First-principles data

When the BBr3 + Al(CH3)2Cl → BBr2Cl + Al(CH3)2Br ligand-exchange transition state in the gas phase (spin multiplicity 1, reaction step 1/2) is calculated with ωB97X-D3(BJ), the B-Br distance (bond that the reaction breaks) is 1.97 Å, the B-Br Mayer bond order (bond that the reaction breaks) is 1.08, the Al-Cl distance (bond that the reaction breaks) is 2.17 Å, the Al-Cl Mayer bond order (bond that the reaction breaks) is 0.91, the B-Cl distance (bond that the reaction forms) is 2.66 Å and the B-Cl Mayer bond order (bond that the reaction forms) is 0.24.